Formula & Symmetry & System & Method & Remark & Result \\
\hline
bimolecular gas-phase insertion step SiF2 + Nb(CH3)3Cl2 → Nb(SiF2CH3)(CH3)2Cl2 & - & - & ωB97X-D3(BJ) & - & entropy of reaction at 298 K and 1 bar -180.9 J/(mol K); vibrational zero-point term in Δ_rH 13.1 kJ mol⁻¹ \\
non-crystalline Al2SiO5 & - & one Ne atom & r²SCAN+rVV10 & not checked against measurements; a learned potential made the glass; in some cells counted from a lower form of the glass & median lowest-site insertion energy E_ins (5 cells, free-gas reference, negative = bound) -0.06 eV; solution energy E_sol including ZPE at the lowest-energy site (vs. the free gas, negative = bound, median of 5 cells) -0.04 eV \\
GeAsSe & #52 & P(i) defect & r²SCAN+rVV10 with HSE06 band edges & a lower state may be missing; the guest may have taken a host atom's site; a charge may not be stable & (+/0) defect level above the top of the valence band 0.83 eV \\
β-gallium(III) oxide & #12 & Cl(O)–Be(Ga) center, charge +1, spin 1/2, on the Ga site with 4 O at a mean 1.84 Å and the O site with 3 Ga at a mean 1.91 Å, about C1 symmetry, nucleus: Ga with 6 O at 1.91 to 2.10 Å, 2.1 Å from the atom with the most spin & PBEsol on HSE06 geometries & the isotropic part lacks core polarization & ⁶⁹Ga isotropic hyperfine coupling -32.5 MHz; dipolar hyperfine coupling T(⁶⁹Ga) (A∥ = A_iso + 2T) -0.44 MHz \\
H2O2 on the (111) surface of rhodium precovered with 3.0 CH2CHCH2 species per nm² & - & supercell area of 1.01 nm² & optB88-vdW//rev-vdW-DF2 & the same calculation in rev-vdW-DF2 missed its lab check on clean surfaces & energy of adsorption (negative = exothermic) -0.64 eV \\
gaseous IrI & - & name: iridium monoiodide & G0W0@ωB97X-D3(BJ)//ωB97X-D3(BJ) & not checked against measurements & binding energy of occupied level 1 counted down from the HOMO, degenerate levels counted once 8.2 eV; binding energy of occupied level 2 counted down from the HOMO, degenerate levels counted once 8.5 eV; binding energy of occupied level 3 counted down from the HOMO, degenerate levels counted once 8.8 eV; binding energy of occupied level 4 counted down from the HOMO, degenerate levels counted once 9.0 eV; binding energy of occupied level 5 counted down from the HOMO, degenerate levels counted once 9.1 eV; binding energy of occupied level 6 counted down from the HOMO, degenerate levels counted once 9.4 eV \\
ruthenium(IV) oxide & #136 & He interstitial migration, at the highest-energy transition state for diffusion along [001], He coordinated by 4 O and 4 Ru & r2SCAN meta-GGA & run without spin, though r2SCAN would give the crystal moments & lower vibrational energy ħω of He perpendicular to the migration path (host atoms fixed) 107 meV; higher vibrational energy ħω of He perpendicular to the migration path (host atoms fixed) 107 meV \\
initial complex of TaH2(CH3O)3 with BH3 on the gas-phase ligand-exchange pathway to TaH3(CH3O)2 + BH2OCH3 & - & multiplicity = 1 & ωB97X-D3(BJ) & - & entropy change from the isolated reactants at 298 K and 1 bar -160.6 J/(mol K); length of the additional Ta-B bond between the two reactants 2.50 Å; Mayer bond order for the additional inter-reactant Ta-B bond 0.38; length of the additional H-B bond between the two reactants 1.26 Å; Mayer bond order for the additional inter-reactant H-B bond 0.62; Σq_Hirshfeld (atoms of reactant 1) 0.28 e \\
an O vacancy in amorphous In-Zn oxide (In:Zn = 5:1) & - & 174-atom sample no. 6 & HISS + transition-state theory with r²SCAN prefactors & a learned potential made the glass; not checked against measurements & base-10 logarithm of the defect diffusivity in cm²/s at 100 °C in the +2 charge state -20.6 \\
amorphous In-Zn oxide (In:Zn = 2:1) & - & In atom (neighbours O at 2.16, 2.23, 2.24, 2.27 and 2.29 Å; H at 1.86 Å; nearest metal Zn at 3.16 Å; 1.86 Å from the defect) at an O vacancy holding one H (charge +1; as H on metal; the missing O was bonded to 2 In and 2 Zn; nearest metals Zn at 2.2 Å, Zn at 2.3 Å, In at 2.3 Å, In at 2.6 Å and In at 3.0 Å) & r2SCAN meta-GGA & not checked against measurements; a learned potential made the glass; without the cell's charged background, about 0.2 eV higher per unit of positive charge; with the core hole its sign may differ & initial-state In 1s core-level shift (CLS) from the mean In binding energy in the defect-free film 0.16 eV; In 1s binding energy shift without final-state effects, relative to the same atom in the absence of the defect 0.05 eV \\
BH2 adsorbed on a Ru(10-15) slab already carrying 2.4 Me-amd per nm² & - & 1.69 nm² cell, Me-amd: N,N'-dimethylacetamidinate & optB88-vdW//rev-vdW-DF2 & the same calculation in rev-vdW-DF2 missed its lab check on clean surfaces; the clean surface's cell may differ in width & E_ads − E_ads(clean surface), positive if weaker 0.33 eV \\
α-quartz silica & - & Cu(i)–Sn(Si) center, lowest formation energy configuration for each q & HSE06 hybrid DFT & the supercell may bias an open shell's anisotropy; not checked against measurements & dΔE_f/dε for (001) in-plane biaxial strain (positive in tension), q = +2, ε_F = 0 at the VBM -73 meV/%; lowest slope of formation energy vs. tensile strain among defect orientations, uniaxial stress along [100], charge +2, Fermi level at the valence band maximum -91 meV/%; strain coefficient of the formation energy (tension positive) for uniaxial loading along [100] with free lateral relaxation, most positive over orientations, charge +2, Fermi level at E_V 9 meV/% \\
H-terminated Si(110) (apart from the reaction site) & - & band of the symmetric Si-Cl stretch of Cl bonded to Si (one mode per cell) at the reacting site after the step SiHCl3(g) → SiHCl2* + Cl* (at two bonded surface atoms (bare Ge and bare Ge)), 1.3 nm² surface cell & rev-vdW-DF2 & the product may have lower forms & wave number (harmonic) 497 cm^-1 \\
In on Si's site near the interface of pseudomorphic Si0.75Ge0.25 on Si(001) & - & 2.0 Å into the Si from interface 1, at a site bonded to 4 Si, Fermi level at the VBM of Si0.75Ge0.25, against tetragonal In and Si & r2SCAN meta-GGA & one site in one model; not checked against measurements & formation energy of the -1 charge state 1.37 eV \\
alpha-gallium nitride & - & As(i) defect, charge state +3, free-carrier scattering neglected, defect concentration 1 × 10²⁰ cm⁻³, directionally averaged & PBEsol (partly with r²SCAN force constants) + T-matrix and Boltzmann transport & the same calculation in r2SCAN missed its lab check on dopants that give free carriers; the defect's scattering is probably a little low; rough, as an atom is too loosely held to be harmonic & κ_L (300 K, massless defect, IFC perturbation only) 59.9 W/m-K \\
hafnia & #29 & Si(Hf)–N(O) center, charge 0, spin 1/2, on the O site with 3 Hf at a mean 2.10 Å, about C1 symmetry, nucleus: Hf with 6 O at 2.10 to 2.22 Å and 1 N at 2.24 Å, 2.24 Å from the atom with the most spin & r²SCAN on HSE06 geometries & this charge is never the stable one; the electron may be partly the host's own & net unpaired spin inside the atomic Voronoi polyhedron -0.005 electrons \\
w-ZnO with 12.5% Sc and 6.25% compensating vacancies on the cation sublattice & - & fully relaxed, single Zn39Sc6O48 SQS, single domain & DFT-LDA & not checked against measurements & e33 piezoelectric coefficient 1.59 C/m²; e31 piezoelectric coefficient -0.47 C/m²; e15 piezoelectric coefficient -0.37 C/m²; effective thin-film piezoelectric coefficient e31,f -1.46 C/m² \\
5L MoSe2 (AbA/CaC/AbA/BcB/CaC) & - & site order: bottom to top, uppercase = anion & optB86b-vdW & not checked against measurements & vacuum-aligned VBM (upper-side vacuum) -5.267 eV; E_CBM w.r.t. the vacuum above the top surface -4.359 eV \\
(CH3)3CNH2 on the (110) surface of molybdenum precovered with 2.9 (CH3)3CN species per nm² & - & supercell area of 1.75 nm² & optB88-vdW//rev-vdW-DF2 & the same calculation in rev-vdW-DF2 missed its lab check on clean surfaces; the clean surface's cell may differ in width & E_ads − E_ads(clean surface), positive if weaker 0.82 eV \\
interstitial H in amorphous In2O3 (in cells of 150 atoms) & - & 150-atom supercell, sample 3 & HSE06 hybrid DFT & a learned potential made the glass; not checked against measurements; the RPA puts such levels lower in energy & (+1/-1) CTL below the CBM (minimum-energy site for each charge, hydridic H only at -1) -1.58 eV \\
Ta4N5 & I4/m & dissolved Zr, rich limits set by the pure elements or spontaneous vacancies, ignoring other compounds & r2SCAN meta-GGA & not checked against measurements & equilibrium interstitial diffusion activation energy Q in the Ta-rich limit, measured from its lowest-energy site 5.98 eV; equilibrium interstitial diffusion activation energy Q in the N-rich limit, measured from its lowest-energy site 7.94 eV \\
nitrogen substituting for oxygen near the interface of amorphous Al2O3 on amorphous InGaZn4O7 & - & layer: amorphous InGaZn4O7, distance from interface 1: 6.4 Å, bonded atoms: 1 Ga + 1 In + 2 Zn & HSE06 hybrid DFT & one site in one model; a metastable level; the glass itself may hold the carrier; includes a wider rearrangement of the stack; this method missed its lab check & (+2/-1) charge transition level above the a-InGaZn4O7 VBM 1.48 eV; (+1/0) charge transition level above the a-InGaZn4O7 VBM 2.05 eV; E_CBM(a-InGaZn4O7) − ε(+1/0) 0.43 eV; (+1/0) charge transition level above the a-Al2O3 VBM 1.72 eV; E_CBM(a-Al2O3) − ε(+1/0) 3.72 eV \\
hydroxylated α-Al2O3(0001), with 15.3 bridging OH per nm² & - & reaction O-H* + Sn(OMe)4 → O-Sn(OMe)3* + MeOH (first ligand exchange), cell area 1.37 nm² & rev-vdW-DF2//r²SCAN+rVV10 & not checked against measurements & ΔE_ads of the pre-reaction complex (negative when bound) -1.88 eV; ΔE from infinitely separated reactants to infinitely separated products -1.08 eV; ΔE from infinitely separated reactants to infinitely separated products for the best of the sites tested -1.69 eV; pre-desorption reaction energy E_rxn (vs. separated reactants) -1.86 eV; ΔE_des (gaseous product) 0.78 eV \\
transition state of the gas-phase silylation Ni(dmap)2 + Si2H6 → Ni(SiH3)(dmap) + SiH3OCH(CH2N(CH3)2)(CH3) & - & triplet path; dmap: 1-dimethylamino-2-propoxide & ωB97X-D3(BJ) & - & imag. freq. (abs. value) 238 cm^-1; length of the additional Ni-Si bond between the two reactants 2.79 Å; Mayer bond order for the additional inter-reactant Ni-Si bond 0.19; Σq_Hirshfeld (atoms of reactant 1) 0.22 e; integrated spin density on the atoms of reactant 1 1.90 \\
gaseous Rh(O2CH) & - & name: (formato)rhodium & binary-encounter-Bethe (BEB) theory on G0W0 levels//ωB97X-D3(BJ) & not checked against measurements & maximum of the total ionization cross section σ_ion(E) for electron collisions 12.4 Å²; electron impact energy at maximum σ_ion 83 eV \\
amorphous 1:3:6 indium-gallium-zinc oxide & - & In atom (bonded to 5 O; 3.50 Å from the defect) at an O vacancy (charge +2; the missing O was bonded to 1 Ga and 3 Zn; nearest metals Zn at 2.0 Å, Zn at 2.5 Å, Zn at 2.8 Å, Zn at 2.8 Å and Ga at 3.0 Å) & r2SCAN meta-GGA & such values missed their lab check, which had only other elements; a learned potential made the glass; includes a lasting rearrangement of the glass; the sign means little, as η is near 1 & ¹¹⁵In NQCC (C_Q) 250 MHz; electric field gradient asymmetry parameter 0.93 \\
WS2 multilayer of 6 layers in AbA CaC AbA CaC AbA BcB order & - & site order: bottom to top, uppercase = anion & optB86b-vdW & not checked against measurements & V_2 − V_1 (mean electrostatic potential at each layer's atoms, layers numbered from the bottom) 64.0 mV; V_3 − V_2 (mean electrostatic potential at each layer's atoms, layers numbered from the bottom) -56.4 mV; V_4 − V_3 (mean electrostatic potential at each layer's atoms, layers numbered from the bottom) 56.5 mV; V_5 − V_4 (mean electrostatic potential at each layer's atoms, layers numbered from the bottom) -57.4 mV; V_6 − V_5 (mean electrostatic potential at each layer's atoms, layers numbered from the bottom) -64.4 mV \\
O vacancy near the interface of Al2O3/SiO2 on Si(001) & - & interface 4 between the lower (001) face of Si and amorphous SiO2, 0.9 Å into the SiO2, 2 Si nearest neighbours & HSE06 hybrid DFT & one site in one model; a metastable level; includes a wider rearrangement of the stack; not converged with the cell's size; this method missed its lab check & E_t − E_v (+2/+1), Si 0.32 eV; E_CBM(Si) − ε(+2/+1) 0.81 eV; (+2/+1) charge transition level above the a-Al2O3 VBM 3.49 eV; E_CBM(a-Al2O3) − ε(+2/+1) 1.95 eV; (+2/+1) charge transition level above the a-SiO2 VBM 3.97 eV; E_CBM(a-SiO2) − ε(+2/+1) 3.50 eV \\
zb-Al0.67Sc0.33N supercell whose cation sublattice is 8.33% silicon and whose anion sublattice is 8.33% carbon & - & zero stress, one Al28Sc16Si4C4N44 special quasirandom structure (SQS) & r2SCAN meta-GGA & not checked against measurements & lattice parameter a 4.535 Å \\
two-layer WSSe stack with atomic planes Se, W, S, S, W, Se from bottom to top, in the intermediate stacking halfway between AbA BcB and AbA CaC & - & anion sites in capitals, lowest plane first, at a biaxial strain of +4% & DFT-LDA & not checked against measurements & energy difference ΔE with respect to the AbA BcB stacking order 21.44 meV per unit cell; perpendicular distance between facing atomic planes of neighbouring layers 2.973 Å \\
P on Si's site with added H near the interface of Si4O5N2 on Si(001) & - & 1.0 Å into the Si from interface 1 & HISS & one site in one model; the same calculation in HSE06 missed its lab check & E_t − E_v (+2/0), Si 0.27 eV \\
wet-etch step in which HF cleaves the Si-O bond of Si(CH2NH2)(OH)2-OSiH3, a cluster representing a low-κ film or a silane monolayer, in aqueous solution & - & microsolvated by 3 extra waters, 1 mol/L etchant, associative route & ωB97M-V/C-PCM//B3LYP-D4 & this method missed its lab check & ΔG of the reactant complex vs. separated reactants (25 °C) -30.5 kJ mol⁻¹; first transition-state free energy referenced to the reactants at infinite separation (silicon–fluorine bond formation, 25 °C) -1.9 kJ mol⁻¹; Gibbs free energy change for forming the intermediate adduct from the separated reactants at 25 °C -18.0 kJ mol⁻¹; ΔG‡(TS2) with respect to the separated reactants for Si–O bond scission at 25 °C 16.9 kJ mol⁻¹; Gibbs free energy change from the separated reactants to the product complex at 25 °C -7.4 kJ mol⁻¹ \\